Calculated properties

At the DFT (r2SCAN) level, a fluorine vacancy in calcium fluoride (CaF<sub>2</sub>) (Fm-3m) (spin magnetic moments of 0 and 1 μB in charge states +1 and 0, respectively) (remark: from an extrapolated curve; such values missed their lab check) shows a reorganization energy in charge state 0, from the optimized geometry of charge state +1 of 1.83 eV and a S<sub>HR</sub> in charge state 0, from the geometry of charge state +1 of 49.
According to RPBE//rev-vdW-DF2, bond scission in adsorbed SiClI<sub>3</sub> yielding SiClI<sub>2</sub>* + I* on the Ni/Si termination of NiSi(010) (Miller indices for b < a < c) (remark: it probably has a faster way to split; no saddle, as the path falls straight to the products; a reactant or product has no intact minimum) has a maximum energy along the proposed reaction path, relative to the gas-phase reactant of 0.18 eV.
According to hybrid DFT (HSE06), germanium-site ruthenium in rutile germanium dioxide (charge 0, spin 1, about D2h symmetry, nucleus: Ge with 6 O at 1.86 to 1.91 Å, 3.46 Å from the atom with the most spin, mean of 4 alike) (remark: the isotropic part lacks core polarization) has a ⁷³Ge hyperfine principal value A<sub>1</sub> (ordered by increasing magnitude) of -1.02 MHz, a ⁷³Ge A-tensor principal component (second largest in magnitude) of -1.03 MHz and a germanium-73 hyperfine interaction along the principal axis of strongest coupling of -1.51 MHz.
At the r2SCAN+rVV10 on r2SCAN geometries level, the recoil ejection of AlF from the surface of clean Al(110) surface after addition of 13.3 F/nm² (whole AlF group kicked away from the surface along its normal, ligands shared with neighbours included, 1 Al-Al, 5 Al-F and 1 F-Al surface bonds, Al 2.37 Å below the topmost atom, 0.90 nm² slab cell at 0 K) (remark: the same calculation in r2SCAN missed its lab check on differences between elements' cohesive energies) shows an unrelaxed binding energy of AlF (cost of removal as a neutral unit, all atoms fixed) of 8.37 eV.